According to optB88-vdW//r2SCAN+rVV10, an inhibitor layer of thiophene (bound by thiophene → C4H3S* + ½ H2) on clean Cu(111) (1.48 nm² supercell) (remark: r2SCAN+rVV10 missed its lab check on layers' densities and losses) has a reaction energy per added molecule (from 0 to 0.7 per nm²) of 0.07 eV, a reaction energy per added molecule (from 0.7 to 1.3 per nm²) of -0.05 eV, a reaction energy per added molecule (from 1.3 to 2 per nm²) of -0.12 eV, a reaction energy per added molecule (from 2 to 2.7 per nm²) of -0.05 eV, a reaction energy per added molecule (from 2.7 to 3.4 per nm²) of -0.06 eV and a reaction energy per added molecule (from 3.4 to 4 per nm²) of -0.10 eV.
At the HISS level, interstitial hydrogen near the interface of SiO2 with Si0.75Ge0.25(110) pseudomorphically strained to Si (z = 5.2 Å into a-SiO2 (z = 0 at interface 2), nearest bonded atoms 1 O at q = +1 and 1 Si at q = -1) (remark: one site in one model; one charge is only metastable; the same calculation in HSE06 missed its lab check) shows a transition level above valence band of Si0.75Ge0.25 (+1/0) of 1.63 eV and a transition level above valence band of Si0.75Ge0.25 (+1/-1) of 1.17 eV.